[ωB97X-D3(BJ)] gaseous CF2ClI, name: chlorodifluoroiodomethane: smallest F-C-I angle = 109 degrees, largest F-C-I angle = 110 degrees